Computed values

## (110)-oriented Mo4Rh5Zn surface (No. 123), film 5.8 angstroms in thickness
HSEsol results
calculated band gap: 0.00 eV

## Si2Te3 (No. 162), ultrathin sheet, thickness of 2 layers
HSE06 results
calculated band gap: 0.00 eV
experiment: bulk Si2Te3 (hexagonal, P-31c): band gap = 1.89 eV

## (001)-oriented TlI3 surface (No. 62), film 9.6 angstroms in thickness
PET-OMAD-S (machine-learned potential) results
surface energy: 0.08 J/m2

## MgAu2ZnAl (No. 156)
MVS results
density of states within about 0.2 eV of the Fermi level: 0.248 states/eV per atom

## CrPt2Pd (P4/mmm), Ni substituting for Cr, 1 in 8
r2SCAN results
substitution energy: 1.12 eV

## Ti2FeRh5B2 (No. 127)
r2SCAN+rVV10 results
density of states within about 0.4 eV of the Fermi level: 0.651 states/eV per atom
spin polarisation near the Fermi level: -6.44 %
largest spin moment on one atom: 3.391 μB

## (100)-oriented LaCoNiP2 surface (No. 119), film 7.6 angstroms in thickness
HSE06 results
remark: doubtful
work function: 3.96 eV

## PdCuSn2 (P-3m1)
r2SCAN+SOC results
density of states within about 0.2 eV of the Fermi level: 0.316 states/eV per atom
mean Fermi velocity: 10.51 10⁵ m/s